Computed values

| Crystal | System | Functional | Remark | Ar vibrational frequency (frozen host, lowest of three modes) [cm-1] | Ar vibrational frequency (host atoms fixed, middle of three modes) [cm-1] | Wavenumber of the highest of three localised argon modes in a rigid host [cm-1] |
|---|---|---|---|---|---|---|
| excess argon atom in a-Ta36Si14N50 | in one cell, at the most stable site, with nearby atoms N 2.55, N 2.57, N 2.80, N 2.81, Si 2.82, N 2.85, Si 2.89, Ta 3.05, Ta 3.14, Ta 3.25, Ta 3.41, Ta 3.55, Ta 3.74, Ta 3.88 Å away | DFT (r2SCAN) | a learned potential made the glass | 142 | 194 | 326 |
| excess argon atom in a-Ti35Si22N43 | in one cell, at the most stable site, with nearby atoms Ti 2.62, N 2.65, Si 2.72, N 2.75, N 2.77, Ti 2.99, Ti 3.00, N 3.01, Ti 3.10, Ti 3.26 Å away | DFT (r2SCAN) | a most stable site has a host atom moved to another place, and a lower one may have been missed; a learned potential made the glass | 110 | 208 | 256 |